Calculations on an O atom (neighbours Ga at 1.87 Å (which has 4 O), Ga at 2.04 Å (5 O), Zn at 2.24 Å (5 O), In at 2.25 Å (6 O), Zn at 2.48 Å (3 O); 3.72 Å from the defect) at an O vacancy (charge 0; the missing O was bonded to 1 In and 2 Zn; nearest metals Zn at 1.4 Å, In at 1.7 Å, Zn at 1.8 Å, In at 3.2 Å and Zn at 3.5 Å) in a-InGaZnO4 model prepared by cooling at 270 K/ps with r²SCAN (remark: not checked against measurements; a learned potential made the glass; the structure isn't a minimum in HSE06; with the core hole its sign may differ) yield an O 1s XPS binding energy shift (initial-state approximation) referenced to the mean of all O sites in the defect-free film of 0.41 eV and a defect-induced initial-state shift in the O 1s binding energy of the same atom of -0.15 eV. With rev-vdW-DF2//r2SCAN+rVV10, we obtain for the reaction O-Hf(NEtMe)3* + AcOH → O-Hf(NEtMe)2(OAc)* + HNEtMe (co-reactant's ligand exchange; following O-H* + Hf(NEtMe)4 → O-Hf(NEtMe)3* + HNEtMe; the grafted Hf is bonded to one O and one OH of the surface) on α-cristobalite SiO2(101) with single silanols (one OH per surface Si) at 4.9 per nm² (slab model with a 1.63 nm² lateral cell) (remark: not checked against measurements; other bonds change too) a reaction energy with both reactants and products at infinite separation of -1.78 eV and an E_rxn with the gaseous product still adsorbed, relative to the separated reactants of -1.58 eV. Calculations on bis(dimethylamino)dimethylsilane adsorbed on amorphous HfO2 surface bearing 6.7 OH groups per nm² (1.19 nm² of surface per supercell) with HSE06-D3(BJ)//r2SCAN+rVV10 (remark: not checked against measurements; one patch of a glass that a learned potential made) yield a molecular E_ads, negative for exothermic adsorption of -1.35 eV. Calculations on the band of the C-H stretch of CH3 bonded to N (the highest in wavenumber of 5 such; one mode per cell) at the reacting site after the step Hf(NMe2)4 → Hf(NMe2)3* + NMe2* on bare Ru(0001) (1.0 nm² cell) with rev-vdW-DF2 (remark: not checked against measurements; the product may have lower forms) yield an infrared intensity I⊥ (per cell, field perpendicular to the surface plane) of 1.3 km/mol. With r2SCAN ΔSCF on r2SCAN+rVV10 geometries, we obtain for a surface Mo atom (bonded to H, O and 10 Mo; 1.2 Å below the adsorbate-free surface's top heavy atom) beside reacted EtSH (split into C2H5S (on Mo) and H (on Mo)) on Mo(110) surface with a 1/2 ML (2×1) oxygen overlayer in threefold sites (adsorbed at an areal density of 0.89/nm²) (remark: its lab check passed, but had no case like this; other products may be lower) a Mo 3d5/2 BE (vs. EF, one-point calibration to experiment) of 228.08 eV, a molybdenum 3d5/2 core-electron binding energy shift (ΔCEBE) from the same level in the substrate of 0.19 eV, an initial-state component of the Mo 3d5/2 binding energy shift with respect to the substrate line of 0.28 eV and a Mo 3d5/2 final-state shift vs. the substrate line of -0.09 eV. With rev-vdW-DF2//r2SCAN+rVV10, we obtain for hexafluorobutadiene adsorbed on bare Si(100), with buckled dimers (p(2×2)) (coverage 0.85 × 10¹⁴ cm⁻², molecular state) (remark: the same calculation in r2SCAN+rVV10 missed its lab check) an adsorption energy E_ads (negative = exothermic) of -3.01 eV.